Simulation summary

Li2AuTaTe4 [No. 111] by hybrid DFT (HSE06) → calculated smallest direct gap 2.23 eV
chalcopyrite BeSiN2 by r2SCANh → calculated smallest direct gap 4.93 eV, density 3.27 g cm⁻³, energy above the convex hull of competing phases -141 meV per atom; vs experimental value: BeSiN2 (wurtzite, P63mc): density = 3.24 g/cm³ (X-ray density)